| compound | theory | remark | result |
|---|---|---|---|
| In0.625Al0.375As/In0.625Ga0.375As0.625P0.375 on InP(001) | HSE06 with spin–orbit coupling | - | electron barrier from the first layer into the second -0.231 eV; hole barrier from the first layer into the second -0.047 eV; calculated first layer's gap 1.149 eV; calculated second layer's gap 0.871 eV |
| ScAlN<sub>2</sub>(010) [wurtzite (10-10)] deposited on KI(100) | r²SCAN+rVV10 | - | work of separation 0.89 J/m²; shortest distance across 2.78 Å; interface dipole 0.40 eV |
| 4H-SiC(0001) covered by Bi | r2SCAN | - | interface energy 1.84 J/m² |
| β-AlGaO3/β-Al1.25In0.5Ga0.25O3 on β-Ga2O3(010) | a dielectric-dependent hybrid with spin–orbit coupling | - | electron barrier from the first layer into the second -0.681 eV; calculated first layer's gap 6.116 eV; calculated second layer's gap 5.590 eV |
| InAs(001) covered by Ti<sub>3</sub>Cu<sub>4</sub> | r2SCAN | - | interface energy -0.06 J/m² |
| SrMg(111) deposited on AgCu<sub>2</sub>PS<sub>4</sub>(110) | r²SCAN+rVV10 | this method failed a lab check: work of separation | work of separation 1.86 J/m² |
| ZrB<sub>12</sub>(100) deposited on ferroelectric orthorhombic ZrO<sub>2</sub>(100) | r²SCAN+rVV10 | this method failed a lab check: work of separation | work of separation 2.45 J/m² |
| largely disordered Pb<sub>3</sub>La electrode on a-Al<sub>2</sub>O<sub>3</sub> | r²SCAN with HSE06 band edges | a learned potential made the glass; doubtful | hole barrier 4.80 eV |